Computed values

r2SCAN with HSE06 band edges predicts that antisite Ca on the Zn sublattice in clinopyroxene CaZnGe2O6 (growth conditions giving the lowest defect formation energy) has an E_form (EF at midgap) of 0.43 eV.
r2SCAN+rVV10 gives the (001) facet of RbFeS2 (Immm) (Rb-terminated, with S beneath, from the bulk band edges) an electron affinity χ of 2.83 eV.
r2SCAN+rVV10 with HSE06 band edges predicts that Sb vacancy in GaAlSb2 (P-4m2) has a ZPL energy for hole capture by the -1 charge state of 0.60 eV, a Franck–Condon relaxation energy on hole trapping by the -1 charge state of 0.30 eV, an avg. phonon energy (h⁺ capture at q = -1) of 10 meV, a HR factor S, lower limit (h⁺ capture, charge state -1) of 29.4, a ΔEb (classical, nonradiative hole capture, q = -1) of 0.07 eV and an Eem (radiative h⁺ capture, initial charge -1) of 0.30 eV.
DFT-HSE06 predicts that a vacant O site in AlSnSbO6 (P-31c) (remark: further charges may be stable) has an ε(2+/1+) − Ev of 2.31 eV, an Ec − ε(2+/1+) of 1.25 eV, an ε(1+/0) − Ev of 2.36 eV and an Ec − ε(1+/0) of 1.20 eV.